Simulation summary

TeO2(101)/AlN(10-10) interface
functional: r2SCAN+rVV10
work of separation: 1.80 J/m²
shortest distance across: 1.81 Å
interface dipole: -0.80 eV

Ag3Sn(001)/MgSb2O6(100) interface
functional: r2SCAN+rVV10
remark: this method failed a lab check: work of separation
work of separation: 1.20 J/m²

Pm-3m YbHg(110) on P6/mmm MgB2(10-11)
functional: r2SCAN+rVV10
work of separation: 1.95 J/m²
shortest distance across: 2.51 Å
contact potential: -0.16 eV

BaS3(100)/Mg3NF3(100) interface
functional: r2SCAN+rVV10
work of separation: 0.42 J/m²
shortest distance across: 2.57 Å
interface dipole: 0.24 eV

TmIn3(100)/ZnO2H2(101) interface
functional: r2SCAN+rVV10
remark: this method failed a lab check: work of separation
work of separation: 1.15 J/m²

film of CuAu(101) on NiGe(011)
functional: r2SCAN+rVV10
work of separation: 2.14 J/m²
work of adhesion (at most twice the metal's surface energy): 2.14 J/m²
spacing: 1.84 Å

film of Rh(001) on YVO4(100)
functional: r2SCAN+rVV10
remark: this method failed a lab check: a work of adhesion's change between two substrates
work of separation: 1.22 J/m²
work of adhesion (at most twice the metal's surface energy): 1.22 J/m²
contact angle: 127 degrees

F-43m InSb(110) on P4mm PbTiO3(100)
functional: r2SCAN+rVV10
work of separation: 0.42 J/m²
shortest distance across: 2.13 Å
interface dipole: 0.05 eV

AlB2-type YSi2(10-10)/InGaZnO4(11-20) interface
functional: r2SCAN+rVV10
remark: this method failed a lab check: work of separation
work of separation: 1.38 J/m²

ScS(100)/Mg2NF(001) interface
functional: r2SCAN+rVV10
remark: this method failed a lab check: work of separation
work of separation: 0.61 J/m²

P21/c La2Si2O7(011) on Fd-3m Ge(110)
functional: r2SCAN+rVV10
work of separation: 0.61 J/m²
shortest distance across: 1.91 Å
interface dipole: -0.93 eV

Pd(110)/Tl2BeF4(001) interface
functional: r2SCAN+rVV10
remark: this method failed a lab check: work of separation
work of separation: 1.11 J/m²